{"formula": "bare Rh(111)", "case": "O atom (bonded to C; O-C 1.15 Å; one of 2 alike) of intact adsorbed dicobalt hexacarbonyl tert-butylacetylene, coverage 1.01 per nm²", "xc": "PBEsol ΔSCF on r2SCAN+rVV10 geometries", "remark": "its lab check passed, but had no case like this; partly dissociated, with a bond stretched by over 18%; at best metastable, as a reacted form is lower; a charge-transfer final state, so the main line may lie higher", "binding energy of the O 1s photoemission line (zero at the Fermi level, calibrated using one measured line) [eV]": 532.15}
{"formula": "an extra Rh atom in amorphous AlN", "case": "charge -1, mean over cells' lowest sites", "xc": "DFT (r2SCAN)", "remark": "a learned potential made the glass", "Rh Bader charge [e]": -1.19, "net spin moment [μB]": 0.0}
{"formula": "excess sulfur atom in a-WSi2", "case": "mean over cells, most stable site half filled in equilibrium with ideal triplet S2 gas", "xc": "RPBE on rescaled r2SCAN geometries", "remark": "not checked against measurements; a most stable site has a host atom moved to another place, and a lower one may have been missed; a learned potential made the glass", "log10 of the gas pressure in bar at 25 °C": -3.5, "log10 of the gas pressure in bar at 100 °C": -0.7, "log10 of the gas pressure in bar at 400 °C": 4.0}
{"formula": "amorphous ternary oxide containing indium and gallium in a mole ratio of 1 to 5", "case": "Ga atom (bonded to 4 O; 2.76 Å from the defect) at an O vacancy holding one H (charge -1; as H on metal; the missing O was bonded to 1 In and 2 Ga; nearest metals In at 1.9 Å, Ga at 2.0 Å, Ga at 2.8 Å, Ga at 3.5 Å and Ga at 3.6 Å)", "xc": "DFT (r2SCAN)", "remark": "such values missed their lab check; a learned potential made the glass; it may ionize in a larger cell; metals trap two of the electrons, and in HSE06 such forms are almost never as stable as charge +1", "⁷¹Ga C_Q [MHz]": 19.6, "η (EFG)": 0.89}
{"formula": "interstitial hydrogen in amorphous indium antimony oxide (In:Sb = 5:1)", "case": "mean over sites, Fermi level at the conduction band minimum, against ½H2", "xc": "HSE06 (relaxed in HSE06)", "remark": "a learned potential made the glass; not checked against measurements", "formation energy of the defect in the +1 charge state [eV]": -1.17, "formation energy E_form at net charge -1, using only hydride-type structures at net charge -1 [eV]": 1.63}
{"formula": "elementary step CH3CH2OH* → CH3CHOH* + H* on CH2CHCH2-covered Mo(110) with 2.7 preadsorbed CH2CHCH2 per nm²", "case": "1.12 nm² cell", "xc": "harmonic transition-state theory on RPBE//rev-vdW-DF2", "log10 of the reverse rate coefficient in s⁻¹ per surface site at 300 °C, for unit coverages of the reacting species": 5.6}
{"formula": "Ti at the Σ7 (111) twist grain boundary of fcc Cu", "case": "substituting for Cu, 0.86 solute atoms per nm²", "xc": "LAK + Landauer transport", "remark": "the same calculation in r2SCAN missed its lab check on pure metals' clean boundaries; the solute changed the boundary's structure; may not be converged", "RA_doped − RA_clean [fΩ m²]": 0.079, "ASR (area-specific resistance) [fΩ m²]": 0.184, "mean probability of electron backscattering at the interface [%]": 17.0, "Landauer–Büttiker conductance per unit area [×10¹⁵ S/m²]": 0.9261}
{"formula": "monoclinic hafnium oxide", "case": "Zr_Hf-V_O associate, charge +1, spin 1/2, on the O site with 3 Hf at a mean 2.08 Å, about C1 symmetry, nucleus: Hf with 6 O at 2.03 to 2.16 Å, 4.1 Å from the atom with the most spin", "xc": "DD-PBE0 on HSE06 geometries", "integrated spin magnetization in the atom's Voronoi volume [electrons]": 0.169}
{"formula": "amorphous ternary oxide containing indium and zinc in a mole ratio of 1 to 2", "case": "Zn atom (neighbours O at 1.90, 1.91 and 1.93 Å; nearest metal Zn at 2.97 Å; 2.21 Å from the defect) at an O vacancy (charge +2; the missing O was bonded to 3 In and 1 Zn; nearest metals In at 2.2 Å, Zn at 2.2 Å, In at 2.5 Å, In at 2.5 Å and Zn at 3.2 Å)", "xc": "DFT (r2SCAN)", "remark": "not checked against measurements; a learned potential made the glass; includes a lasting rearrangement of the glass; without the cell's charged background, about 0.2 eV higher per unit of positive charge; with the core hole its sign may differ", "Zn 1s binding energy shift without final-state effects, relative to the Zn average in the defect-free film [eV]": 0.91, "initial-state Zn 1s core-level binding energy shift relative to the same atom in the defect-free structure [eV]": 1.01}
{"formula": "isolated Co adatom on Ag(111) at an A step (square microfacet)", "xc": "transition-state theory on RPBE with r2SCAN+rVV10's prefactor", "remark": "the same calculation in r2SCAN+rVV10 missed its lab check on barriers; the prefactor is assumed, and may be tenfold off; only a scale, as the barrier is under 3 kT", "Γ_ex per path for step descent at 400 °C [s⁻¹]": 1.3e+11}
{"formula": "a bilayer of GaSe-type Ga2SeTe (Te-Ga-Ga-Se from the bottom) on GaSe-type Ga2SeTe (Se-Ga-Ga-Te from the bottom) in AbbA BaaB stacking", "case": "sites lettered from the bottom, anions in capitals", "xc": "optB86b-vdW", "remark": "not checked against measurements", "calculated electronic band gap [eV]": 1.01}
{"formula": "amorphous Ga-Zn oxide (Ga:Zn = 2:1)", "case": "O atom (neighbours Ga at 1.82 Å (which has 4 O), Ga at 1.83 Å (4 O), Zn at 2.03 Å (4 O)), defect-free, quenched sample 3", "xc": "LAK ΔSCF on r2SCAN geometries", "remark": "not checked against measurements; a learned potential made the glass", "O 1s core-level binding energy shift relative to the O average in the defect-free film [eV]": 0.05}
{"formula": "non-defective Hf-O bond near the HfO2-on-Si(001) interface", "case": "1.7 Å into the amorphous HfO2 from interface 1, the upper (001) face of Si against HfO2, total charge 0, reaction: among the atoms of Hf-O + H2O, a step that breaks Si-O, Hf-O and O-H and forms Si-O, Si-O and O-H", "xc": "DFT (r2SCAN)", "remark": "one path at one site in one model; not checked against measurements", "E_IS relative to neutral site + H2O(g) [eV]": 0.20, "final-state energy on the reaction path, measured from the unreacted neutral site and isolated H2O [eV]": 1.64}
{"formula": "amorphous InGaZnO_x (In/Ga/Zn molar ratio 5/1/6)", "case": "In atom (bonded to 6 O; 2.97 Å from the defect) at interstitial H (charge +1; as a hydroxyl; nearest metals In at 2.4 Å, Zn at 2.5 Å, In at 2.6 Å, In at 2.7 Å and In at 3.0 Å)", "xc": "DFT (r2SCAN)", "remark": "such values missed their lab check, which had only other elements; a learned potential made the glass", "¹¹⁵In nuclear quadrupole coupling constant (C_Q) [MHz]": -138, "η (EFG)": 0.56}
{"formula": "dissociation of adsorbed SiH3N(CH3)2 into adsorbed SiH2N(CH3)2 and H on Mo-covered, Si-terminated tetragonal MoSi2(112) (19.4 Mo nm⁻²)", "case": "1.24 nm² cell", "xc": "RPBE//rev-vdW-DF2", "remark": "the surface itself rearranges; the layer rearranges into a lower form than its reference; an adsorbed state may be short-lived; it may split as it lands; the barrier may be far too high, as the top wasn't joined to the reactant; no saddle, as the path falls straight to the products; further bonds break past the saddle", "E_a along the proposed path (from the adsorbed reactant) [eV]": 0.69}
{"formula": "hexagonal wurtzite Al0.75Y0.25N(0001) slab between the Hf-terminated (111) surfaces of two HfN electrodes shorted together", "case": "8 cation planes thick, ordered alloy with zigzag chains of the rarer cation, rock-salt HfN strained to fit the film, abrupt single-domain model", "xc": "TASK on r2SCAN+rVV10 geometries", "remark": "the same calculation in r2SCAN+rVV10 missed its lab check; includes any change in the interface's bonding", "Φ_n(P away from electrode) − Φ_n(P toward electrode) [eV]": -0.52}
{"formula": "polar orthorhombic (Pca21) HfO2 with Ca on 6.25% of the cation sites and W on 6.25% of the cation sites", "case": "stress-free, one quasi-random Hf28Ca2W2O64 cell, uniform polarization reversal through the tetragonal structure", "xc": "HSE06 on r2SCAN+rVV10 geometries", "remark": "not checked against measurements", "polarization reversal barrier [meV per formula unit]": 40.1}
{"formula": "hexagonal tantalum nitride (TaN)", "sg": "P-6m2, No. 187", "case": "interstitial phosphorus (P_i) diffusion, at rest P takes a site of N and pushes that atom out, at the highest saddle for diffusion within the (001) plane, P next to 3 N and 3 Ta", "xc": "DFT (r2SCAN)", "remark": "rough, from a coarse k-mesh", "relaxation volume [Å3]": 18.7}
{"formula": "InGaZnO4", "sg": "P2/m", "case": "Hf on In's site next to Zn on Ga's site, Ga and Zn ordered in rows, charge +1, spin 1/2, on the In site with 6 O at a mean 2.19 Å, about Cs symmetry, nucleus: O with 1 Ga at 1.95 Å and 3 In at 2.18 to 2.25 Å, 2.69 Å from the atom with the most spin", "xc": "r2SCAN on HSE06 geometries", "remark": "in a test radical the isotropic part was over 25% off the all-electron value", "Fermi contact hyperfine coupling a_iso of ¹⁷O [MHz]": -2.62, "uniaxial hyperfine constant b of the oxygen-17 nucleus (A∥ = a + 2b) [MHz]": -6.15}
{"formula": "one Cd atom on free-standing monolayer 1T-TiS2 with two S vacancies, one in each face and as close as they can be", "case": "where it lands, in a periodic sheet of 46 atoms", "xc": "r2SCAN+rVV10", "work function of the atom-bearing side [eV]": 5.24}
{"formula": "amorphous ternary oxide containing indium and gallium in a mole ratio of 1 to 2", "case": "O atom (bonded to 2 In and 2 Ga at 1.82 to 2.29 Å), defect-free, quenched sample 6", "xc": "DFT (r2SCAN)", "remark": "such values missed their lab check; a learned potential made the glass", "nuclear quadrupole coupling constant C_Q of ¹⁷O [MHz]": -2.40, "η (EFG)": 0.68}
{"formula": "diffusion of the pair of substitutional Sb and a vacancy on Si sites in bulk MnP-type NiSi", "xc": "DFT (r2SCAN)", "remark": "not checked against measurements", "activation energy for migration [eV]": 1.48}
{"formula": "(11-20) surface of α-AlF3", "case": "reaction Al* + 3 F* + 2 CO(g) → Al vacancy + AlF3(CO)2(g) at a top Al atom (originally bonded to 5 F), 1.39 nm² cell", "xc": "r2SCAN+rVV10", "remark": "not checked against measurements", "ΔE_rxn per atom removed (overall reaction) [eV]": 3.11}
{"formula": "the reaction H2* → 2 H* on Al/Ir-terminated IrAl(110) precovered with 11.7 H per nm²", "case": "1.02 nm² cell", "xc": "rev-vdW-DF2", "remark": "not checked against measurements", "reaction energy relative to isolated adsorbed species, without coadsorbate interactions [eV]": -0.89}